Crystal  Space group  Method  Result  experiment
HfZr2C  R-3m  DFT (r2SCAN)  mass per unit volume 8.32 g/cm3; decomposition energy ΔEd (compound minus competing phases) 108 meV/atom; E_coh 6.81 eV atom⁻¹; DOS at the Fermi level 0.67 per eV per atom  -
triclinic RbCdGeAs₂  P1̄  r²SCAN+rVV10  mass per unit volume 5.12 g/cm3; decomposition energy ΔEd (compound minus competing phases) -31 meV/atom; E_coh 2.87 eV atom⁻¹  -
rhombohedral Rb₂Ta₁₅O₃₂  R3̄  DFT (r2SCAN)  mass per unit volume 8.88 g/cm3; decomposition energy ΔEd (compound minus competing phases) -12 meV/atom; E_coh 7.25 eV atom⁻¹; DOS at the Fermi level 0.18 per eV per atom  -
orthorhombic MgZnO₂  Pna2₁  DFT (r2SCAN)  mass per unit volume 4.28 g/cm3; decomposition energy ΔEd (compound minus competing phases) 52 meV/atom; E_coh 4.47 eV atom⁻¹  -
cubic Sm₄RhIn  F4̄3m  DFT (r2SCAN)  mass per unit volume 8.13 g/cm3; decomposition energy ΔEd (compound minus competing phases) -10 meV/atom; DOS at the Fermi level 0.72 per eV per atom  -
hexagonal NaC₆  P6/mmm  DFT (r2SCAN)  mass per unit volume 2.17 g/cm3; decomposition energy ΔEd (compound minus competing phases) 15 meV/atom; E_coh 6.67 eV atom⁻¹; DOS at the Fermi level 0.23 per eV per atom  -
Ca2YIr4Ge4  I-42m  DFT (r2SCAN)  mass per unit volume 9.39 g/cm3; decomposition energy ΔEd (compound minus competing phases) 51 meV/atom; E_coh 5.52 eV atom⁻¹; DOS at the Fermi level 0.28 per eV per atom  -
rhombohedral Er₂Ir₃Si  R3̄m  DFT (r2SCAN)  mass per unit volume 15.31 g/cm3; DOS at the Fermi level 0.54 per eV per atom  -
tetragonal Cd₄BeS₅  I4̄  DFT (r2SCAN)  mass per unit volume 4.54 g/cm3; decomposition energy ΔEd (compound minus competing phases) 25 meV/atom; E_coh 3.15 eV atom⁻¹  -
tetragonal ZrIn  P4/mmm  r²SCAN+rVV10  mass per unit volume 7.89 g/cm3; decomposition energy ΔEd (compound minus competing phases) -37 meV/atom; E_coh 4.77 eV atom⁻¹; DOS at the Fermi level 0.57 per eV per atom  -
monoclinic VW₂Mo₂  C2/m  DFT (r2SCAN)  mass per unit volume 13.29 g/cm3; decomposition energy ΔEd (compound minus competing phases) 19 meV/atom; E_coh 6.44 eV atom⁻¹; DOS at the Fermi level 0.43 per eV per atom  -
TlSn3Te4  Cmmm  r²SCAN+rVV10  mass per unit volume 7.01 g/cm3; decomposition energy ΔEd (compound minus competing phases) 15 meV/atom; E_coh 3.13 eV atom⁻¹; DOS at the Fermi level 0.42 per eV per atom  -
rhombohedral Fe₇Pt₆  R3̄m  DFT (r2SCAN)  mass per unit volume 14.74 g/cm3; decomposition energy ΔEd (compound minus competing phases) 129 meV/atom; E_coh 5.33 eV atom⁻¹; DOS at the Fermi level 0.52 per eV per atom  -
cubic LiPdAl₂  Fm3̄m  DFT (r2SCAN)  mass per unit volume 4.96 g/cm3; decomposition energy ΔEd (compound minus competing phases) -22 meV/atom; DOS at the Fermi level 0.22 per eV per atom  -
beta-HfMo₂O₈  C2/c  r²SCAN+rVV10  mass per unit volume 5.91 g/cm3; decomposition energy ΔEd (compound minus competing phases) -4 meV/atom; E_coh 6.35 eV atom⁻¹  -
hexagonal K₃Ta₃O₆(BO₃)₂  P6̄2m  DFT (r2SCAN)  mass per unit volume 5.54 g/cm3; decomposition energy ΔEd (compound minus competing phases) -16 meV/atom; E_coh 6.51 eV atom⁻¹  density = 5.61 g/cm³ (single crystal, measured density)
tetragonal BiAlTeCl₄  I4̄  DFT (r2SCAN)  mass per unit volume 3.75 g/cm3; decomposition energy ΔEd (compound minus competing phases) -8 meV/atom; E_coh 3.23 eV atom⁻¹  -
CsPt2P2  C2/m  DFT (r2SCAN)  mass per unit volume 7.87 g/cm3; decomposition energy ΔEd (compound minus competing phases) 48 meV/atom; E_coh 4.42 eV atom⁻¹; DOS at the Fermi level 0.28 per eV per atom  -
orthorhombic Y₃Pt  Pnma  DFT (r2SCAN)  mass per unit volume 6.84 g/cm3; decomposition energy ΔEd (compound minus competing phases) -7 meV/atom; E_coh 5.27 eV atom⁻¹; DOS at the Fermi level 0.97 per eV per atom  -
tetragonal LiGa₃P₂Se₂  P4̄m2  DFT (r2SCAN)  mass per unit volume 4.18 g/cm3; E_coh 3.52 eV atom⁻¹  -
monoclinic Ba₅Ce₄ZrO₁₅  C2/m  hybrid DFT (HSE06)  mass per unit volume 6.37 g/cm3; decomposition energy ΔEd (compound minus competing phases) 9 meV/atom  -
Ni3Ge2  Pnma  DFT (r2SCAN)  mass per unit volume 8.54 g/cm3; decomposition energy ΔEd (compound minus competing phases) -2 meV/atom; E_coh 4.61 eV atom⁻¹; DOS at the Fermi level 0.57 per eV per atom  -
CaMnB2O5  P21/c  r²SCAN+U  mass per unit volume 3.34 g/cm3; decomposition energy ΔEd (compound minus competing phases) -1 meV/atom  -
orthorhombic In₅P₃S₃  Pmm2  r²SCAN+rVV10  mass per unit volume 4.39 g/cm3; decomposition energy ΔEd (compound minus competing phases) 42 meV/atom; E_coh 3.51 eV atom⁻¹  -
tetragonal ZrTi₂PdO  I4/mcm  DFT (r2SCAN)  mass per unit volume 6.98 g/cm3; decomposition energy ΔEd (compound minus competing phases) 15 meV/atom; E_coh 5.85 eV atom⁻¹; DOS at the Fermi level 0.59 per eV per atom  -
monoclinic Ga₂GeO₅  P2₁/c  r²SCAN+rVV10  mass per unit volume 4.99 g/cm3; decomposition energy ΔEd (compound minus competing phases) 37 meV/atom; E_coh 5.06 eV atom⁻¹  Ga2GeO5 (Pnnm): density = 4.98 g/cm³
trigonal Sc₂In₄O₉  P3̄c1  DFT (r2SCAN)  mass per unit volume 6.18 g/cm3; decomposition energy ΔEd (compound minus competing phases) 41 meV/atom; E_coh 5.36 eV atom⁻¹  -
rhombohedral MgCdPo₂  R3m  r²SCAN+rVV10  mass per unit volume 6.22 g/cm3; decomposition energy ΔEd (compound minus competing phases) 4 meV/atom; E_coh 2.52 eV atom⁻¹  -
monoclinic Bi₄Te₅S  Cm  r²SCAN+D4  mass per unit volume 7.35 g/cm3; decomposition energy ΔEd (compound minus competing phases) 28 meV/atom  -
tetragonal Ta₃NbW  I4mm  DFT (r2SCAN)  mass per unit volume 15.53 g/cm3; decomposition energy ΔEd (compound minus competing phases) 16 meV/atom; E_coh 7.69 eV atom⁻¹; DOS at the Fermi level 1.10 per eV per atom  -
orthorhombic ZrSnSe₄  Imm2  DFT (r2SCAN)  mass per unit volume 5.24 g/cm3; decomposition energy ΔEd (compound minus competing phases) 56 meV/atom; E_coh 4.12 eV atom⁻¹  -
monoclinic MgCd₂Te₃  Cc  r²SCAN+rVV10  mass per unit volume 5.11 g/cm3; decomposition energy ΔEd (compound minus competing phases) 1 meV/atom; E_coh 2.67 eV atom⁻¹  -